DFT results

When NaCdP (P6<sub>3</sub>mc, No. 186) is calculated with PBE+D3(BJ), the G<sub>Hill</sub> is 17.19 GPa, the VRH Young's modulus is 43.81 GPa, the elastic stiffness coefficient c<sub>11</sub> is 98.00 GPa, the elastic stiffness coefficient c<sub>12</sub> is 41.22 GPa and the elastic stiffness coefficient c<sub>13</sub> is 6.55 GPa.
When ordered In<sub>0.5</sub>Ga<sub>0.5</sub>Se<sub>0.5</sub>Te<sub>0.5</sub> (Ima2, No. 46) (biaxially strained by +0.75% in the (001) plane) is calculated with MACE-MPA-0 (machine-learned potential), the average volume per atom is 29.8 A^3/atom.
We ran PBEsol on ScYN<sub>2</sub> (P4/mmm, No. 123) (lattice parameters set to ScInN<sub>2</sub> values) and found that its G<sub>Hill</sub> is 166.1 GPa, its VRH Young's modulus is 407.6 GPa, its elastic stiffness coefficient c<sub>11</sub> is 474.5 GPa, its elastic stiffness coefficient c<sub>12</sub> is 183.4 GPa, its elastic stiffness coefficient c<sub>13</sub> is 110.3 GPa and its elastic stiffness coefficient c<sub>33</sub> is 486.9 GPa.
When WTeO6 (R-3) (+3% biaxial strain in the (0001) plane, other dimensions held) is calculated with LDA, the calculated bandgap energy is 1.22 eV.
We ran SevenNet-0 (machine-learned potential) on MgAg<sub>2</sub>SiS<sub>4</sub> (I-4, No. 82) and found that its ΔE<sub>f</sub> is -0.65 eV atom⁻¹.
We ran rev-vdW-DF2 on FeBrI (R3m) and found that its calculated bandgap energy is 0.00 eV.
When La<sub>3</sub>Ni<sub>8</sub>B<sub>6</sub> (Fmmm, No. 69) is calculated with PBE, the maximum spin magnetic moment on a single atom is 0.000 μ_B.
We ran PBEsol on Ca<sub>3</sub>NiReSe<sub>7</sub> (I4mm, No. 107) and found that its mass per unit volume is 5.585 g/cm³, its mean nearest-neighbor separation is 2.572 angstrom, its a is 4.124 angstrom, its unit-cell parameter c is 32.09 angstrom and its mean distance d<sub>avg</sub> of the 5 nearest atoms from the Ni site is 2.346 angstrom.